First-principles data

Formula	Symmetry	Case	Functional	Fractional contribution of the defect's carbon atom to the kinetic energy of the mode	Fraction of the mode's kinetic energy on a Ga atom 1.98 Å from the defect's C atom	Tilt of the defect C atom's oscillation direction away from ⟨100⟩ [degrees]
zinc blende gallium arsenide	#216	pair made of a vacancy on the As sublattice and a C-on-As substitution (VAs–CAs), charge +2, Cs symmetry, local vibrational mode: the highest of 3, mainly a stretch of Ga-C	r2SCAN	0.93	0.06	26